Task: estimate the r²SCAN+rVV10 result for a single Sn adatom at a B step (with a triangular microfacet) of Ag(111) (remark: this method missed its lab check on metal adatoms; the adatom is metastable, as it's lower once it enters or rearranges the surface).
Answer: adatom binding energy at the foot of the step, relative to the free atom (negative if bound) -3.878 eV

Task: estimate the r²SCAN+rVV10 result for an isolated Fe adatom at the A-type step (square microfacet) of Ir(111) (remark: this method missed its lab check on metal adatoms).
Answer: adatom binding energy at the foot of the step, relative to the free atom (negative if bound) -5.775 eV

Task: estimate the r²SCAN+rVV10 result for an isolated Sn adatom at the A-type step (square microfacet) of Pt(111) (remark: this method missed its lab check on metal adatoms; the slab's magnetism may be an artefact).
Answer: adatom binding energy at the foot of the step, relative to the free atom (negative if bound) -6.072 eV

Task: estimate the r²SCAN+rVV10 result for isolated Mg(ads) at step B (triangular microfacet) of Zn(0001) (remark: this method missed its lab check on metal adatoms).
Answer: adatom binding energy at the foot of the step, relative to the free atom (negative if bound) -1.750 eV

Task: estimate the RPBE result for an isolated Ru adatom at the A-type step (square microfacet) of Au(111) (remark: the same calculation in r2SCAN+rVV10 missed its lab check on metal adatoms; the adatom is metastable, as it's lower once it enters or rearranges the surface).
Answer: adatom binding energy at the foot of the step, relative to the free atom (negative if bound) -3.410 eV

Task: estimate the r²SCAN+rVV10 result for isolated Co(ads) at step B (triangular microfacet) of Ru(0001) (remark: this method missed its lab check on metal adatoms; the program warned about an electronic state; the slab's magnetism may be an artefact).
Answer: adatom binding energy at the foot of the step, relative to the free atom (negative if bound) -4.638 eV

Q: What does RPBE give for an isolated Mn adatom at the A-type step (square microfacet) of Ti(0001) (remark: the same calculation in r2SCAN+rVV10 missed its lab check on metal adatoms; the adatom is metastable, as it's lower once it enters or rearranges the surface; functionals disagree on its spin)?
A: The adatom binding energy at the foot of the step, relative to the free atom (negative if bound) is -3.198 eV.

Task: estimate the DFT (PBEsol) result for Ta/Rh(100), single adatom at a close-packed step (remark: the same calculation in r2SCAN+rVV10 missed its lab check on metal adatoms).
Answer: adatom binding energy at the foot of the step, relative to the free atom (negative if bound) -10.055 eV

Q: What does DFT (PBEsol) give for Ir/V(110), single adatom at a close-packed step (remark: the same calculation in r2SCAN+rVV10 missed its lab check on metal adatoms)?
A: The adatom binding energy at the foot of the step, relative to the free atom (negative if bound) is -9.441 eV.

Task: estimate the DFT (PBEsol) result for a lone aluminum adatom at a B step on Al(111) whose edge has zinc in every second site (remark: the same calculation in r2SCAN+rVV10 missed its lab check on metal adatoms; the adatom is metastable, as it's lower once it enters or rearranges the surface; the added element's arrangement is assumed).
Answer: adatom binding energy at the foot of the step, relative to the free atom (negative if bound) -3.485 eV

Task: estimate the r²SCAN+rVV10 result for a single Al adatom at an A step (with a square microfacet) of Zr(0001) (remark: this method missed its lab check on metal adatoms; the slab's magnetism may be an artefact).
Answer: adatom binding energy at the foot of the step, relative to the free atom (negative if bound) -4.454 eV

Q: What does DFT (PBEsol) give for an isolated Zr adatom at the A-type step (square microfacet) of Os(0001) (remark: the same calculation in r2SCAN+rVV10 missed its lab check on metal adatoms)?
A: The adatom binding energy at the foot of the step, relative to the free atom (negative if bound) is -9.113 eV.

Task: estimate the r²SCAN+rVV10 result for isolated Au(ads) at step B (triangular microfacet) of Pd(111) (remark: this method missed its lab check on metal adatoms; the slab's magnetism may be an artefact).
Answer: adatom binding energy at the foot of the step, relative to the free atom (negative if bound) -3.950 eV